MgO3V(010) surface (Cmcm, no. 63), 10.1 Å thin film by r2SCAN -> magnetic moment 0.20 μB per atom
PuNiC2 (Amm2), (010) surface, 4.5 Å film by HSE03 -> magnetic moment 1.42 μB per atom
AlFe2Si(110) surface (P4/mmm, no. 123), 11.8 Å thin film by PBEsol -> magnetic moment 0.29 μB per atom
DyO2Rb (R-3m, no. 166) by SOGGA -> magnetic moment 1.25 μB per atom